First-principles data

DFT-r2SCAN predicts that PdAg2Zn6 in P-62m has a NN Pd–Zn separation of 2.61 Å and a NN Ag–Zn separation of 2.64 Å. DFT-r2SCAN gives SrCaZnSi3 in Fmmm a shortest Si–Si bond length of 2.33 Å, a NN Zn–Si separation of 2.35 Å, a NN Ca–Si separation of 3.21 Å and a NN Sr–Zn separation of 3.28 Å. DFT-r2SCAN predicts that Au2AsP2 in C2/m has a shortest P–P bond length of 2.20 Å, a NN Au–P separation of 2.35 Å and a NN As–P separation of 2.36 Å. r2SCAN+U predicts that Sr2FeVO6 in P4/mmm has a NN V–O separation of 1.81 Å, a NN Fe–O separation of 1.93 Å and a NN Sr–O separation of 2.68 Å. DFT-r2SCAN gives Pb2CoNpO8 in Cmmm a NN Co–O separation of 2.02 Å, a NN Np–O separation of 2.03 Å and a NN Pb–O separation of 2.15 Å. DFT-r2SCAN predicts that Mo8Ga40C in R-3 has a NN Ga–C separation of 2.35 Å, a NN Mo–Ga separation of 2.54 Å and a shortest Ga–Ga bond length of 2.71 Å. DFT-r2SCAN predicts that Sr2Rh9B6 in P6/mmm has a NN Rh–B separation of 2.14 Å and a NN Sr–Rh separation of 3.03 Å. DFT-r2SCAN gives Pr3Rh4Pb13 in Pm-3n a NN Rh–Pb separation of 2.76 Å, a shortest Pb–Pb bond length of 3.13 Å and a NN Pr–Pb separation of 3.53 Å. DFT-r2SCAN gives ZnGa2Al in P4/mmm a NN Ga–Al separation of 2.83 Å and a NN Zn–Ga separation of 2.83 Å. r2SCAN+U gives Cr2OCl2 in Fddd a NN Cr–O separation of 2.01 Å and a NN Cr–Cl separation of 2.39 Å. r2SCAN+U predicts that Li2Mn3F8 in P-1 has a NN Li–F separation of 1.87 Å and a NN Mn–F separation of 2.04 Å. DFT-r2SCAN predicts that Sc6PS2 in C2/m has a NN Sc–S separation of 2.55 Å and a NN Sc–P separation of 2.56 Å.